elementary step SiH3CH3* + * → CH3* + SiH3* on Mo(110); RPBE//rev-vdW-DF2 (remark: not checked against measurements); reaction energy (each species adsorbed separately) -0.40 eV
decomposition of surface-bound CH2CH2CHC to surface-bound CHCH2CHC and hydrogen adatom on Ru(0001); RPBE//rev-vdW-DF2 (remark: not checked against measurements); reaction energy (each species adsorbed separately) -0.23 eV
bare W(110), reaction [I]* + HfCl4 → Cl* + [I]HfCl3 at a full inhibitor layer of iodoethane (bound by EtI → C2H4* + I* + ½ H2; 2.7 per nm²), 1.48 nm² cell; rev-vdW-DF2//r2SCAN+rVV10 (remark: not checked against measurements); reaction energy (from the separated reactants to the separated products) 0.87 eV
surface reaction Al(CH3)F2_ads → Al(CH3)F_ads + F_ads on CoAl(110), Al/Co termination; r2SCAN+rVV10//rev-vdW-DF2 (remark: this method puts whole depositions too far uphill; the slab's lower magnetic state isn't used); reaction energy (each species adsorbed separately) 0.48 eV
reaction cyclo[CH(SiI2)CHCHCHCH]* → cyclo[CH(SiI)CHCHCHCH]* + I* on Si-terminated NiSi2(111); RPBE//rev-vdW-DF2 (remark: not checked against measurements); reaction energy (each species adsorbed separately) -0.17 eV
decomposition of surface-bound CH3CHCH2 to surface-bound CH2CHCH2 and hydrogen adatom on Cu(111); optB88-vdW//rev-vdW-DF2 (remark: not checked against measurements); reaction energy (each species adsorbed separately) 0.40 eV
reaction Al(CH3)2* + IrCl(CO)3* → Al(CH3)2Cl* + Ir(CO)3* on the Al/Ir-terminated IrAl(110) surface; r2SCAN+rVV10//rev-vdW-DF2 (remark: this method puts whole depositions too far uphill); reaction energy (each species adsorbed separately) -0.78 eV
hydroxylated monoclinic HfO2(-111) with 2.3 terminal and 2.3 bridging OH/nm², reaction O-H* + HfCp2Cl2 → O-Hf(C5H5)2Cl* + HCl (first ligand exchange), 1.31 nm² surface cell; r2SCAN+rVV10 (remark: not checked against measurements; the reference surface relaxed to a lower form; the surface rearranged as it relaxed); reaction energy (from the separated reactants to the separated products) -0.59 eV; reaction energy (from the separated reactants to the separated products, at the best site found) -0.72 eV
the reaction CHCHCO* → CHCHC* + O* on Rh(211); RPBE//rev-vdW-DF2 (remark: not checked against measurements); reaction energy (each species adsorbed separately) -0.44 eV
the reaction SiCl2F2* → SiClF2* + Cl* on Si-terminated C49-TiSi2(021) (axes a < c < b); rev-vdW-DF2 (remark: not checked against measurements); reaction energy (each species adsorbed separately) -1.11 eV
amorphous SiOCN with 11% H (modelled as Si40O40N18C10H14), reaction Si-N + H2 → Si-H + H-N of one molecule with one Si-N bond, at one 1.77 Å bond picked as typical, with the attacked Si bonded to 1 O, 2 N and 1 C, and the leaving N to 3 Si at angles of 107° and 122° to the bond; r2SCAN on r2SCAN+rVV10 geometries (remark: the same calculation in r2SCAN+rVV10 missed its lab check on reaction energies; the glass is a bond-switching model; the attacked bond doesn't fully break); reaction energy (from the free gas and the empty glass, negative if favourable) 1.54 eV
decomposition of surface-bound SiF2 to surface-bound SiF and fluorine adatom on Ir(211); RPBE//rev-vdW-DF2 (remark: not checked against measurements); reaction energy (each species adsorbed separately) 0.20 eV
otherwise H-passivated Si(110) surface, reaction SnCl4(g) → SnCl3* + Cl* (dissociative adsorption) at two bonded surface atoms (bare Si and bare Si), 1.25 nm² surface cell; HSE06-D3(BJ)//r2SCAN+rVV10 (remark: not checked against measurements); reaction energy (from the separated reactants to the product) -3.38 eV
SiO2 (amorphous, dried, strained exposed Si, 1.4 free OH/nm²), reaction O-H* + B2H6 → O-B2H5* + H2, 1.45 nm² supercell; HSE06-D3(BJ)//r2SCAN+rVV10 (remark: not checked against measurements; one patch of a glass that a learned potential made; other bonds change too; the slab has a lower form); reaction energy (from the separated reactants to the separated products) -0.48 eV
the reaction Mo(NH3)Br2* → MoBr2* + NH3* on Mo/N-terminated β-Mo2N(001); r2SCAN+rVV10//rev-vdW-DF2 (remark: this method puts whole depositions too far uphill; the program warned about an electronic state); reaction energy (each species adsorbed separately) 0.07 eV
amorphous Al2O3 with 7.2 OH per 100 Å² of surface, reaction O-H* + Si3H8 → O-SiH(SiH3)2* + H2, 1.11 nm² supercell; rev-vdW-DF2//r2SCAN+rVV10 (remark: not checked against measurements; one patch of a glass that a learned potential made; other bonds change too; the slab has a lower form); reaction energy (from the separated reactants to the adsorbed products) -0.70 eV; reaction energy (from the separated reactants to the separated products) -0.61 eV; desorption energy of the gaseous product 0.09 eV